Calculated properties

Mn replacing vanadium in cubic Cl6 Cs2 K1 V1 (Fm-3m, #225) (1 out of 4) was studied in DFT (PBEsol), where its lattice constant a equals 10.61 Å, its mean distance from the doped site to its 6 nearest neighbours equals 2.412 Å and its change in volume per atom equals 0.555 %.